Simulation summary

With PBEsol on HSE06 geometries, we obtain for interstitial Fe complexed with Ge on a lattice site (Fe_i–Ge_Si) in Si-I (charge +1, spin 3/2, about Cs symmetry, nucleus: Si with 4 Si at 2.33 to 2.39 Å and 1 Fe at 2.47 Å, 2.47 Å from the atom with the most spin) (remark: the isotropic part lacks core polarization) an isotropic HFCC of ²⁹Si of 1.58 MHz and an axial component b of the ²⁹Si hyperfine tensor (A∥ = a + 2b) of 1.15 MHz.